Calculations on ordered WS$_{0.25}$Se$_{1.5}$Te$_{0.25}$ (space group Cm) (under biaxial strain of -0.75% in the (100) plane) with HSE06@PBE yield a computed band gap of 1.31 eV. With PET-OMAD-S (machine-learned potential), we obtain for Pt$_6$BiSb (space group I4mm) a lowest ω$_{opt}$(Γ) (< 0 if imaginary) of 44.19 1/cm. Calculations on Tl3TaSe4 (space group I-43m) with PET-OMat-S (machine-learned potential) yield a mean atomic volume of 32.9 Å³ per atom. Calculations on B$_4$P$_2$AsSb (space group Pmm2) ([001] axis strained uniaxially by +1%) with GFN1-xTB (tight binding) yield a strain energy E$_s$ of 0.919 meV per atom and a uniaxial stress (+ tensile, − compressive) of 2.225 GPa. Calculations on Cs$_2$ZnSeSO$_6$ (space group R$\bar{3}$m) (biaxially strained by +1% in the (0001) plane, cell otherwise fixed) with MACE-MPA-0 (machine-learned potential) yield a strain energy E$_s$ of 1.482 meV per atom and an average in-plane stress (σ$_{xx}$ + σ$_{yy}$)/2 (tensile > 0) of 1.269 GPa. With r2SCAN meta-GGA, we obtain for Nb$_2$CAl MAX phase a lowest ω$_{opt}$(Γ) (< 0 if imaginary) of 85.52 1/cm. Calculations on simple cubic As with DFT (PBE) yield a K$_0$ of 80 GPa. Experimentally, As (R-3m) has a bulk modulus of 59 GPa. Calculations on Hf4Co7Ge6 (space group Im-3m) (-3% biaxial strain in the (001) plane) with DFT (PBE) yield a mean atomic volume of 13.7 Å³ per atom. Calculations on Cs$_2$FCl (space group R$\bar{3}$m) with DFT (PBEsol) yield a mean atomic volume of 32.7 Å³ per atom. Calculations on ordered MoS$_{0.75}$Se$_{1.25}$ (space group P3m1) with PBE+D3(BJ) yield a mean atomic volume of 18.8 Å³ per atom. With HSE06 hybrid DFT, we obtain for TiO$_2$(B) (under an applied pressure of 6 GPa) a computed band gap of 4.41 eV. In the lab, TiO2 (TiO2 (B), C2/m) shows a band gap of 3.0 eV (n-type). Calculations on Zn$_2$HfSiO$_6$ (space group R3) with DFT (PBEsol) yield a lowest ω$_{opt}$(Γ) (< 0 if imaginary) of 66.73 1/cm. Calculations on Pb$_2$Cd$_2$SnS$_5$ (space group R3m) with PET-OMAD-S (machine-learned potential) (remark: without LO-TO splitting) yield an ω$_{max}$(Γ) of 238 1/cm. With PBE+D3(BJ), we obtain for ordered Hg$_{0.5}$Cd$_{0.5}$Se$_{0.5}$Te$_{0.5}$ (space group Pmm2) a formation energy from the elements of -0.29 eV atom⁻¹. Calculations on WReSe3Te (space group P3m1) with DFT-LDA yield an electronic DOS in a window of about ±0.2 eV centered on the Fermi energy of 0.413 states/eV per atom. With SevenNet-0 (machine-learned potential), we obtain for Sr4Te3Se (space group Pm-3m) a G$_H$ of 18.81 GPa, a Hill-averaged Young's modulus of 47.65 GPa, an elastic modulus C$_{11}$ of 70.03 GPa, an elastic modulus C$_{12}$ of 16.03 GPa, an elastic modulus C$_{44}$ of 14.71 GPa and a Poisson's ratio from the Hill-averaged bulk and shear moduli of 0.267.